Within r2SCAN, Bi2O2(SO4) (space group C2/c) is found to have a ΔE_f of -1.48 eV per atom.
La2NiIrO6 (space group P21/c) was studied in r2SCAN, where its ΔE_f equals -2.40 eV per atom.
Within r2SCAN, TiV2C2 (space group Immm, no. 71) is found to have a ΔE_f of -0.73 eV per atom.
Within r2SCAN, SmScHgTl (space group F-43m, no. 216) is found to have a ΔE_f of -0.47 eV per atom.
C5A3 (Ca5Al6O14) was studied in r2SCAN, where its ΔE_f equals -3.31 eV per atom.
Within r2SCAN, a random substitutional alloy of La3Ir0.625Nb0.375O7 (space group Cmcm, no. 63) is found to have a ΔE_f of -3.13 eV per atom.
A random alloy of Cu1.875Au0.125O (space group Pn-3m) was studied in r2SCAN, where its ΔE_f equals -0.46 eV per atom.
A random alloy of Nb3Te0.75Ga0.25 (space group Pm-3n) was studied in r2SCAN, where its ΔE_f equals -0.27 eV per atom.
Within r2SCAN+U, Sr6ScCr(BO3)6 (space group R-3, no. 148) is found to have a ΔE_f of -3.15 eV per atom.
A random substitutional alloy of MgxZn1−xTe (x = 0.25) (space group P63mc, no. 186) was studied in r2SCAN+rVV10, where its ΔE_f equals -0.64 eV per atom.
Within r2SCAN, ordered Ta0.75Nb0.25C (space group Cmmm, no. 65) is found to have a ΔE_f of -0.68 eV per atom.
BaYCuS3 (space group Cmcm) was studied in r2SCAN, where its ΔE_f equals -1.99 eV per atom.
BiSb2Te3 (space group P-3m1, no. 164) was studied in r2SCAN+rVV10, where its ΔE_f equals -0.16 eV per atom.
Within r2SCAN+rVV10, a random alloy of Hf0.63Zr0.37Se2 (space group P-3m1) is found to have a ΔE_f of -1.55 eV per atom.
Within r2SCAN, a random alloy of Co0.5Ir1.5Al9 (space group P21/c) is found to have a ΔE_f of -0.48 eV per atom.
BaSO4 (space group Pnma, no. 62) was studied in r2SCAN, where its ΔE_f equals -2.45 eV per atom. Experiment gives it a formation enthalpy of -1464.4 kJ/mol (298 K).
Within r2SCAN, a random substitutional alloy of ZnxMg1−xGeP2 (x = 0.25) (space group I-42d, no. 122) is found to have a ΔE_f of -0.36 eV per atom.
Within r2SCAN, 6H-BaRuO3 (space group P63/mmc, no. 194) is found to have a ΔE_f of -2.04 eV per atom.
Ni3P2S8 (space group P-3m1) was studied in r2SCAN+rVV10, where its ΔE_f equals -0.36 eV per atom.
NiSeO3 (space group C2/m, no. 12) was studied in r2SCAN+U+rVV10, where its ΔE_f equals -0.98 eV per atom. In the lab, NiSeO3 (phase not stated) shows a formation enthalpy of -135.6 kcal/mol, or -1.176 eV/atom (298 K).
A random substitutional alloy of MgxMn1−xSe (x = 0.5) (space group F-43m, no. 216) was studied in r2SCAN+rVV10, where its ΔE_f equals -1.17 eV per atom.
A random substitutional alloy of Pt(Se1−xSx)2 (x = 0.257) (space group P-3m1, no. 164) was studied in r2SCAN+rVV10, where its ΔE_f equals -0.44 eV per atom.
A random substitutional alloy of (YxLa1−x)2O3 (x = 0.104) (space group Ia-3, no. 206) was studied in r2SCAN, where its ΔE_f equals -3.69 eV per atom.
InSiSe3 (space group P-31m, no. 162) was studied in r2SCAN+rVV10, where its ΔE_f equals -0.62 eV per atom.
Within r2SCAN, a random alloy of Gd0.125Y0.875VO4 (space group I41/amd) is found to have a ΔE_f of -3.29 eV per atom.
Within r2SCAN+rVV10, a random substitutional alloy of GaSb1−xAsx (x = 0.244) (space group F-43m, no. 216) is found to have a ΔE_f of -0.25 eV per atom.
A random alloy of Hf0.233Ti0.767S3 (space group P21/m) was studied in r2SCAN+rVV10, where its ΔE_f equals -1.21 eV per atom.
Within r2SCAN, a random substitutional alloy of InxAl1−xN (x = 0.883) (space group P63mc, no. 186) is found to have a ΔE_f of -0.26 eV per atom.
Within r2SCAN, a random substitutional alloy of Zr3.75La1.25Si4 (space group P41212, no. 92) is found to have a ΔE_f of -0.76 eV per atom.
Within r2SCAN+rVV10, a random substitutional alloy of PbTe1−xSx (x = 0.114) (space group Fm-3m, no. 225) is found to have a ΔE_f of -0.50 eV per atom.
A random alloy of GaN0.979Sb0.021 (space group P63mc) was studied in r2SCAN, where its ΔE_f equals -0.59 eV per atom.
Within r2SCAN+rVV10, EuTc2O8 (space group P-3m1) is found to have a ΔE_f of -1.97 eV per atom.